Calculations on the reaction O-H* + Hf(MeCp)2Me(OMe) → O-Hf(MeCp)2Me* + MeOH (Hf(MeCp)2Me(OMe) = methoxo(methyl)bis(methylcyclopentadienyl)hafnium) at a full inhibitor layer of ethanol (bound by EtOH + OH* → C2H5O* + H2O; 5.9 per nm²), less one molecule per cell, on amorphous HfO₂ with 6.7 OH per 100 Å² of surface (surface cell area 1.19 nm²) with optB88-vdW//r2SCAN+rVV10 (remark: not checked against measurements; a spectator ligand has slipped on or left its metal; one patch of a glass that a learned potential made) yield a ΔE‡ relative to the separated reactants of 1.60 eV, an energy barrier with respect to the adsorbed state of 2.83 eV, a shift of the transition-state energy by the inhibitor, inhibited less uninhibited surface, each at its best site of 2.36 eV, a ΔE_rxn (separated reactants → adsorbed products) of 1.58 eV and an overall reaction energy, separated reactants to separated products of 1.84 eV.
With optB88-vdW//r2SCAN+rVV10, we obtain for the reaction AlEt3 → AlEt2* + Et* (AlEt3 = triethylaluminium) at a full inhibitor layer of butanethiol (bound by BuSH → C4H9S* + ½ H2; 6.1 per nm²) on clean tungsten (110) surface (surface cell area 1.48 nm²) (remark: not checked against measurements; from a constrained structure, not a true saddle) a ΔE‡ relative to the separated reactants of 4.73 eV, an energy barrier with respect to the adsorbed state of 5.41 eV and a shift of the transition-state energy by the inhibitor, inhibited less uninhibited surface, each at its best site of 6.88 eV.
With optB88-vdW//r2SCAN+rVV10, we obtain for the reaction MoO2Cl2 → MoO2Cl* + Cl* at a full inhibitor layer of (dimethylamino)trimethylsilane (bound by SiMe3(NMe2) → SiC5H14N* + ½ H2; 1.9 per nm²), less one molecule per cell, on clean iridium (111) surface (surface cell area 1.59 nm²) (remark: not checked against measurements) a ΔE‡ relative to the separated reactants of -2.08 eV, a shift of the transition-state energy by the inhibitor, inhibited less uninhibited surface, each at its best site of -0.27 eV and a ΔE_rxn (separated reactants → adsorbed products) of -2.16 eV.
With rev-vdW-DF2//r2SCAN+rVV10, we obtain for the reaction O-H* + HfCl4 → O-HfCl3* + HCl at a full inhibitor layer of butylphosphonic acid (bound by BuPO3H2 → PC4H10O3* + H*; 2.8 per nm²), less one molecule per cell, on native oxide of Co metal (wurtzite CoO(0001) model, 5.7 bridging OH groups per nm²) (surface cell area 1.40 nm²) (remark: not checked against measurements; from a constrained structure, not a true saddle; this method nearly closes the oxide's gap) a ΔE‡ relative to the separated reactants of -1.25 eV, an energy barrier with respect to the adsorbed state of 1.42 eV and a shift of the transition-state energy by the inhibitor, inhibited less uninhibited surface, each at its best site of 0.81 eV.